Q: What does r2SCAN+rVV10 give for a (100) slab of InAl<sub>4</sub>Sb<sub>5</sub> in Imm2, no. 44?
A: The γ<sub>surf</sub> is 0.71 J m-2.

Q: What does the study of doping limits (r2SCAN+rVV10, against HSE06's band edges) give for InGeSe in R-3m, no. 166?
A: The n-type Fermi-level pinning position below the conduction band edge is -0.65 eV and the E<sub>F</sub> − E<sub>V</sub> at the p-type doping limit is -0.57 eV.

Q: What does r2SCAN+rVV10, against HSE06's band edges give for substitutional Co in rhombohedral C60 polymer (carbon)?
A: The depth of the donor charge transition level from the CBM is 0.71 eV, the depth of the deepest CTL from the closest band edge is 0.60 eV, the defect luminescence band maximum is 0.65 eV and the classical capture barrier is 1.80 eV.

Q: What does r2SCAN meta-GGA give for wurtzite zinc selenide?
A: The magnetic moment is 0.00 μ_B/atom.

Task: estimate the r2SCAN+U result for Li<sub>2</sub>V<sub>3</sub>Si<sub>3</sub>O<sub>10</sub> in C2/c, no. 15.
Answer: density 3.50 g cm⁻³ and energy above the convex hull of competing phases 47 meV atom⁻¹

Q: What does the study of doping limits (r2SCAN+rVV10, against HSE06's band edges) give for GeAs<sub>4</sub>S<sub>8</sub> in F-43m, no. 216?
A: The n-type Fermi-level pinning position below the conduction band edge is 0.48 eV and the E<sub>F</sub> − E<sub>V</sub> at the p-type doping limit is 0.31 eV.

Q: What does r2SCAN+U ΔSCF, scaled to measurement give for Ba<sub>2</sub>Nb<sub>2</sub>O<sub>7</sub> in C2/m, no. 12?
A: The est. first 4f-to-5d transition energy of Ce(III) in absorption is 3.62 eV.

Task: estimate the r2SCAN meta-GGA result for Cs<sub>5</sub>Au<sub>6</sub> in Cmmm, no. 65.
Answer: atomic volume 38.1 Å³/atom